DFT results

crystal & space group & system & theory & remark & result \\
\hline
bare Rh(111) & - & reaction MoO2Cl* → MoO2* + Cl* (further dissociation; following MoO2Cl2 → MoO2Cl* + Cl*; the grafted Mo is bonded to three Rh of the surface), 0.99 nm² cell & r2SCAN+rVV10 & not checked against measurements; r2SCAN+rVV10's magnetism here may be an artefact & forward reaction barrier, E$_{a}$,fwd 0.54 eV; barrier for the reverse reaction 0.05 eV \\
gaseous WI3 & - & name: tungsten triiodide & ωB97X-D3(BJ) & - & harmonic frequency ω_1 (of 6 modes, lowest first) 36 1/cm; harmonic frequency ω_2 (of 6 modes, lowest first) 46 1/cm; harmonic frequency ω_3 (of 6 modes, lowest first) 47 1/cm; harmonic frequency ω_4 (of 6 modes, lowest first) 188 1/cm; harmonic frequency ω_5 (of 6 modes, lowest first) 257 1/cm; harmonic frequency ω_6 (of 6 modes, lowest first) 257 1/cm \\
α-cristobalite SiO2(101) with 4.9 single silanols per nm² & - & Al atom (bonded to H and 2 C, and to O of the surface) of intact adsorbed AlHMe2, coverage 0.61 per nm² & HSE06 ΔSCF on r2SCAN+rVV10 geometries & its lab check passed, but had no case like this; its calibration, in a metal, may not carry over & Al 2p3/2 BE (vs. E$_{vac}$ of the adsorbate-free surface, one-point calibration to experiment) 78.63 eV \\
Mo(CO)6 adsorbed on amorphous Si2N2O with 1.7 NH2, 3.4 OH and 3.4 NH per nm² & - & coverage 0.85 per nm², intact & r2SCAN+rVV10 & not checked against measurements; one small patch, and a learned potential made the glass; the surface is metastable, as it has a lower form & adsorption energy (negative if bound) -0.63 eV \\
Cu_4 on ML 1T-HfS$_{2}$ & - & most stable configuration found, no reaction with the surface & rev-vdW-DF2 & the same calculation in r2SCAN+rVV10 missed its lab check & per-atom dissociation energy of the supported cluster into isolated adatoms -0.18 eV; energy cost of splitting off one atom as an isolated adatom 0.06 eV; energy per atom relative to the bulk metal 1.19 eV; E$_{b}$ = (E$_{slab}$ + n E$_{atom}$ − E$_{cluster}$/slab)/n 2.41 eV; binding energy relative to separate adsorbed clusters of 2 and 2 atoms (positive if bound) 0.52 eV \\
Na–Se pair (neutral atoms, isolated) & - & lowest electronic state found, interaction energy divided by the bare nuclear Coulomb repulsion & scalar-relativistic r2SCAN & not checked against measurements & screening function at an interatomic distance of 0.5 Å 0.0708; screening function at an interatomic distance of 0.6 Å 0.0499; screening function at an interatomic distance of 0.7 Å 0.0344; screening function at an interatomic distance of 0.8 Å 0.0233; screening function at an interatomic distance of 0.9 Å 0.0159; screening function at an interatomic distance of 1 Å 0.0112 \\
amorphous Al$_{2}$O$_{3}$ with 7.2 OH/nm² & - & reaction Ru(tmm)(CO)3 → Ru(tmm)(CO)2* + CO (Ru(tmm)(CO)3 = tricarbonyl(trimethylenemethane)ruthenium) at a full inhibitor layer of aniline (bound by aniline + OH* → C6H6N* + H2O; 4.5 per nm²), 1.11 nm² supercell, gas pressure 10 Pa & transition-state theory on optB88-vdW//r2SCAN+rVV10 & not checked against measurements; a surface atom is drawn up, over an unknown barrier; from a constrained structure, not a true saddle; one patch of a glass that a learned potential made; the slab has a lower form; with estimated vibrations & Arrhenius activation energy of the reaction from the adsorbed state at 250 °C 6.40 eV; log10 of the rate constant from the adsorbed state in s⁻¹ at 250 °C -48.3; log10 of the reaction probability per surface collision at 250 °C -61.0 \\
Ti & P6$_{3}$/mmc & γ-line for a rigid shift of 1/3[2$\bar{1}$$\bar{1}$0] on the (0001) plane & r2SCAN & - & magnitude of the slip displacement vector 2.936 Å \\
amorphous indium gallium oxide with an atomic In:Ga ratio of 1:5 & - & Ga atom (neighbours O at 1.83, 1.84 and 1.89 Å; nearest metal Ga at 2.82 Å; 3.1 Å from the defect) with the most spin in its sphere at an O vacancy holding one H (charge 0; as H on metal; the missing O was bonded to 3 Ga; nearest metals Ga at 1.8 Å, Ga at 2.0 Å, Ga at 2.7 Å, Ga at 3.1 Å and Ga at 3.4 Å) & LAK on r2SCAN geometries & a learned potential made the glass; this form is never the stable one in HSE06 & s-orbital spin population in the atom's PAW sphere 0.149 electrons; p-electron spin moment of the atom within its PAW sphere 0.115 electrons; net spin of d character in the atom's projector augmented-wave sphere 0.004 electrons \\
bare Mo(110) & - & reaction SiMe3(NMe2) → C5H14NSi* + H* (by C-H scission; SiMe3(NMe2) = (dimethylamino)trimethylsilane), 1.12 nm² cell, gas at 10 Pa & transition-state theory on rev-vdW-DF2//r2SCAN+rVV10 & this method missed its lab check on sticking probabilities; assumes that the H is carried off & common logarithm of the net per-site reaction rate in s⁻¹ at 150 °C, competition from other reactions ignored 4.4; common logarithm of the net per-site reaction rate in s⁻¹ at 250 °C, competition from other reactions ignored 4.3; common logarithm of the net per-site reaction rate in s⁻¹ at 350 °C, competition from other reactions ignored 3.8; common logarithm of the net per-site reaction rate in s⁻¹ at 450 °C, competition from other reactions ignored 3.1 \\
Cu (111), bare & - & reaction C2H3O2* + H2O → AcOH + OH* at a full inhibitor layer of acetic acid (bound by AcOH → C2H3O2* + ½ H2; 6.7 per nm²), cell footprint 1.48 nm² & r2SCAN+rVV10 & this method missed its lab check on layers' densities and losses & E$_{TS}$ relative to the separated reactants -0.05 eV; ΔE$_{r}$ for forming the adsorbed products from the non-interacting reactants -0.43 eV; reaction energy to the fully separated products, referenced to the separated reactants 0.68 eV; energy of desorption of the volatile product 1.11 eV \\
amorphous TiO2 with 4.1 OH per nm² & - & reaction C5H13O2Si* + H2 → C5H14O2Si + H* at a full inhibitor layer of trimethoxy(propyl)silane (bound by Si(nPr)(OMe)3 + H* → SiC5H13O2* + CH4O; 2.0 per nm²), 1.46 nm² cell, gas at 10 Pa & transition-state theory on r2SCAN+rVV10 & this method missed its lab check on layers' densities and losses; one patch of a glass that a learned potential made; the loss may only thin the layer & common logarithm of the net per-site reaction rate in s⁻¹ at 150 °C, competition from other reactions ignored -23.7; common logarithm of the net per-site reaction rate in s⁻¹ at 250 °C, competition from other reactions ignored -18.7; common logarithm of the net per-site reaction rate in s⁻¹ at 350 °C, competition from other reactions ignored -15.2; common logarithm of the net per-site reaction rate in s⁻¹ at 450 °C, competition from other reactions ignored -12.8 \\
vacuum-separated ZrO$_{2}$ (101) slab containing 8 cation planes and constructed from the non-centrosymmetric orthorhombic structure (space group Pca2_1) & - & polar direction c, strained +3% along both in-plane directions, compensating ions added per 39 Å² cell: 1 OH⁻ on the positive side, 1 H⁺ on the negative side & r2SCAN+rVV10 & not checked against measurements & cation layer 1–2 spacing (numbering from the +P face) 1.337 Å; cation layer 2–3 spacing (numbering from the +P face) 1.980 Å; cation layer 3–4 spacing (numbering from the +P face) 1.722 Å; cation layer 4–5 spacing (numbering from the +P face) 1.824 Å; cation layer 5–6 spacing (numbering from the +P face) 1.738 Å; cation layer 6–7 spacing (numbering from the +P face) 1.898 Å \\
ZnGaInO$_{4}$ & P2/m & Li on the Zn site neighboring the O vacancy, ordered-cation cell, O site, neighbours 3 In + 1 Zn, d$_{avg}$ = 2.12 Å, M = 0 μB (q = +1), M = 1 μB (q = 0), metastable at q = +1 & HISS & one charge is never the lowest (negative U); this method missed its lab check & (+/0) level relative to the valence band maximum 3.59 eV; (+/0) level's depth below the conduction band minimum 0.45 eV \\
Ge(100)-(2×1), with one H on each dimer atom & - & etch step (*Ge)2(*GeH)GeF + HF(g) + HF(g) → (*Ge)2GeF2 + *GeH2 + HF(g) (HF breaking the Ge-Ge dimer bond, with a second HF as the proton's relay), 1.28 nm² cell & r2SCAN+rVV10 & this method missed its lab check on barriers; a higher saddle may lie on the way & barrier height ΔE‡ above the adsorbed pre-reaction complex 1.59 eV; TS energy relative to isolated reactants 0.61 eV; backward activation energy E$_{a}$,b (adsorbed products as reference) 1.75 eV \\
dissociative electron capture by gaseous H$_{2}$NCH$_{2}$CH$_{2}$NH$_{2}$ to form the NH$_{2}$CH$_{2}$CH$_{2}$⁻ anion and neutral NH$_{2}$ & - & parent molecule: ethylenediamine & PBE0-D3(BJ)//ωB97X-D3(BJ) & not checked against measurements & thermochemical reaction threshold ΔE(0 K) 3.43 eV \\